DFT results

r2SCAN predicts that Cl_C at an a-type edge threading dislocation in carborundum (P63mc, No. 186) (4H form, slip vector 1/3⟨11-20⟩ on (1-100), line sense along [0001], best core structure found by energy, defect repeat distance along the line 10.1 Å) has a nearest-neighbor distance of Cl in bulk, q = +3 of 2.29 angstrom and a q_Löwdin(Cl), bulk, defect charge +3 of 0.14 e.